At the GGA-PBE level, Pb₅S₂Se₃ in No. 12 (remark: doubtful) shows a directionally averaged hole effective mass (harmonic mean) of 0.139 m_e. At the GGA-PBE level, In₄GaAlAs₂P₄ in No. 8 shows a directionally averaged hole effective mass (harmonic mean) of 0.096 m_e and a mixing energy relative to In₄GaAlAs₆ and In₄GaAlP₆ in the Cm structure of 7.329 meV atom⁻¹. According to LDA, Cs₂AgAuI₃Cl₃ in No. 42 has a directionally averaged hole effective mass (harmonic mean) of 1.114 m_e. According to GGA-PBEsol, Cd5S2Se2Te in I-4m2 (remark: doubtful) has a directionally averaged hole effective mass (harmonic mean) of 0.159 m_e. According to PBE+D3(BJ), In₅P₃As₂ in No. 119 (remark: doubtful: the gap is so narrow that the bands may be inverted) has a directionally averaged hole effective mass (harmonic mean) of 0.052 m_e. According to GGA-PBE, YScTa₂O₈ in No. 3 has a directionally averaged hole effective mass (harmonic mean) of 2.937 m_e and a mixing energy relative to YTaO₄ and ScTaO₄ in the P2/c structure of 18.39 meV atom⁻¹. According to GGA-PBEsol, Mg₈Te₃SSe₄ in No. 166 has a directionally averaged hole effective mass (harmonic mean) of 0.314 m_e, a highest Gamma-point phonon wavenumber of the calculated cell of 325.3 1/cm, a mixing energy relative to Mg₂SSe and Mg₂TeSe in the R3̄m structure of 26.90 meV atom⁻¹, a Hill-averaged shear modulus G_H of 39.16 GPa, an isotropic Young's modulus in the Voigt–Reuss–Hill (VRH) scheme of 96.26 GPa and an elastic constant C11 of 111.1 GPa. According to mBJ, In₃GaAl₄P₆As₂ in No. 8 has a directionally averaged hole effective mass (harmonic mean) of 0.327 m_e. According to GGA-PBEsol, cubic double perovskite Sr₂NiWO₆ (remark: doubtful) has a directionally averaged hole effective mass (harmonic mean) of 0.696 m_e. According to GGA-PBEsol, Li₄SrN₂ in No. 141 has a directionally averaged hole effective mass (harmonic mean) of 4.308 m_e. At the optB88-vdW level, W₂Mo₂Te₃SSe₄ in No. 6 shows a directionally averaged hole effective mass (harmonic mean) of 1.178 m_e. At the GGA-PBE level, SiCO₄ in No. 9 (remark: doubtful) shows a directionally averaged hole effective mass (harmonic mean) of 4.200 m_e. According to GLLB-SC, a 2D sheet of BN in No. 187 (4 layers thick) has a directionally averaged hole effective mass (harmonic mean) of 1.233 m_e. According to GGA-PBEsol, Mg2CrMoO8 in Amm2 has a directionally averaged hole effective mass (harmonic mean) of 2.471 m_e and a mixing energy relative to MgCrO₄ and MgMoO₄ in the Cmcm structure of 4.913 meV atom⁻¹. At the vdW-DF level, LuYO3 in P2/m shows a directionally averaged hole effective mass (harmonic mean) of 0.913 m_e. At the r2SCAN+rVV10 level, In₃Ga₃B₂N₈ in No. 8 shows a directionally averaged hole effective mass (harmonic mean) of 0.344 m_e. At the GGA-PBEsol level, Zr₄Co₄Bi₃Sb in No. 215 shows a directionally averaged hole effective mass (harmonic mean) of 1.194 m_e, a highest Gamma-point phonon wavenumber of the calculated cell of 251.5 1/cm and a mixing energy relative to ZrCoBi and ZrCoSb in the F4̄3m structure of 2.137 meV atom⁻¹. According to PBE+D3(BJ), Bi₃SbO₄Br₄ in No. 107 has a directionally averaged hole effective mass (harmonic mean) of 2.822 m_e, a Hill-averaged shear modulus G_H of 25.68 GPa, an isotropic Young's modulus in the Voigt–Reuss–Hill (VRH) scheme of 63.52 GPa, a highest Gamma-point phonon wavenumber of the calculated cell of 482.2 1/cm, a mixing energy relative to BiOBr and SbOBr in the P4/nmm structure of -6.292 meV atom⁻¹ and a polycrystalline Poisson's ratio ν (Hill average) of 0.237. According to optB88-vdW, W3S4Se2 in Cm has a directionally averaged hole effective mass (harmonic mean) of 0.742 m_e. At the GGA-PBE level, ZnCd3Se2STe in Pm (remark: doubtful) shows a directionally averaged hole effective mass (harmonic mean) of 0.529 m_e. At the LDA level, InGaAlN₃ in No. 8 shows a directionally averaged hole effective mass (harmonic mean) of 0.455 m_e. At the PBE+D3(BJ) level, Sb₂Cl₃I₃ in No. 157 (remark: doubtful) shows a directionally averaged hole effective mass (harmonic mean) of 1.687 m_e. According to LDA, HfPbGeSiO₈ in No. 2 has a directionally averaged hole effective mass (harmonic mean) of 1.614 m_e and a mixing energy relative to Hf₂GeSiO₈ and Pb₂GeSiO₈ in the C2/m structure of 6.135 meV atom⁻¹. At the LDA level, K₂MgZnF₆ in No. 225 (remark: doubtful) shows a directionally averaged hole effective mass (harmonic mean) of 4.831 m_e.